First-principles data

formula	symmetry	system	method	remark	result
SnGeTe2	Fd-3m	-	r2SCAN+rVV10	-	formation energy -0.14 eV/atom
rhombohedral NiMgO3	#148	-	r2SCAN+U	-	volume 9.3 Å³/atom
CoSbTe	Pca21	-	DFT (r2SCAN)	-	formation energy -0.14 eV/atom
cubic Al6Tl4K4Si6O24ClF(110) surface	#195	-	DFT (r2SCAN)	may be polar	surface energy 1.11 J/m2
triclinic Al2Cd3MgNa2Te8	#1	-	Meep, on r2SCAN with the gap of HSE06	-	wire-grid extinction ratio at 248 nm 46.4 dB
orthorhombic AlCuSeS	#24	-	hybrid DFT (HSE06)	-	calculated band gap 2.63 eV
triclinic InSe3	#1	-	r2SCAN+rVV10	-	volume 29.0 Å³/atom
cubic Ac4Si3(310) surface	#220	-	DFT (r2SCAN)	-	surface energy 0.94 J/m2
rhombohedral Be4Hf3C5	#166	-	DFT (PBEsol)	-	net magnetic moment 0.00 μB/atom
orthorhombic Sc12Ni3N12H2	#71	-	Meep, on r2SCAN	-	wire-grid extinction ratio at 193 nm 32.5 dB; wire-grid transmittance at 193 nm 27 %
hexagonal RuSi3	#194	-	DFT (r2SCAN)	-	volume 14.2 Å³/atom
K2CuNpO6	I4/m	-	r2SCAN+U	-	shear modulus 32 GPa; Young's modulus 80 GPa
WO2	P63/mmc	-	r2SCAN+rVV10	-	shear modulus 70 GPa; Young's modulus 175 GPa
alpha-GeTe	-	carriers: holes	PBEsol, with the gap widened to HSE06's	-	electronic permittivity with the gap widened to HSE06's 30.6; static permittivity with the gap widened to HSE06's 62.7
rhombohedral Sn3LaTlSe5(0001) surface	#160	-	DFT (r2SCAN)	may be polar	surface energy 0.59 J/m2
monoclinic Sr4BaO5	#12	-	Boltzmann equation in r2SCAN	-	share of the lattice thermal conductivity that is tunnelling between modes at 300 K by the Boltzmann equation in r2SCAN 8.64 %; ratio of the best direction's lattice thermal conductivity to the worst's at 300 K by the Boltzmann equation in r2SCAN 1.55; lattice thermal conductivity in its worst direction at 300 K by the Boltzmann equation in r2SCAN 3.22 W/(m K); mean width of the phonons, as a share of their frequency, in r2SCAN at 300 K 3.8 %; mean lattice thermal conductivity in r2SCAN at 300 K 4.15 W/(m K)